DFT results

* strontium scandium titanium oxide (SrSc2TiO6) (R32): rigid-ion Morse (force field) lowest optical phonon at the zone centre (negative if imaginary) -201.5 cm⁻¹
* GeO2 (P42/mnm), on the lattice of TiO2: DFT-PBEsol lowest optical phonon at the zone centre (negative if imaginary) 178.3 cm⁻¹
* tantalum vanadium nitride (TaVN2) (P-6m2), (0001)-plane biaxial strain: +2%: DFT-PBEsol lowest optical phonon at the zone centre (negative if imaginary) 217.4 cm⁻¹
* lithium tantalum vanadium oxide (Li2TaVO6) (R-3), constrained to the Li2TaAsO6 lattice: MACE-MPA-0+D3(BJ) (machine-learned potential) lowest optical phonon at the zone centre (negative if imaginary) -98.44 cm⁻¹
* GeSiN2 (P3m1): PET-OMat-S+D3(BJ) (machine-learned potential) lowest optical phonon at the zone centre (negative if imaginary) 145.0 cm⁻¹
* ZnIn2GeO6 (P-6m2): DFT-PBE lowest optical phonon at the zone centre (negative if imaginary) 66.63 cm⁻¹
* AuScHg2 intermetallic (Fm-3m): PET-MAD-S 1.6 (machine-learned potential) lowest optical phonon at the zone centre (negative if imaginary) 79.62 cm⁻¹
* TiHfCO (R3m): DFT-PBEsol lowest optical phonon at the zone centre (negative if imaginary) 198.8 cm⁻¹
* lithium silver iron oxide (LiAgFe2O4) (P2/m): PET-OMat-S (machine-learned potential) lowest optical phonon at the zone centre (negative if imaginary) 65.90 cm⁻¹
* Au2CuSn3 intermetallic (Cmc2_1): PET-OMAD-S (machine-learned potential) lowest optical phonon at the zone centre (negative if imaginary) 28.81 cm⁻¹
* TlAlPAs (Pmm2): DFT-PBE lowest optical phonon at the zone centre (negative if imaginary) 59.57 cm⁻¹
* In2PAs (P3m1), +3% biaxial strain in the (0001) plane: GFN1-xTB (tight binding) lowest optical phonon at the zone centre (negative if imaginary) 20.18 cm⁻¹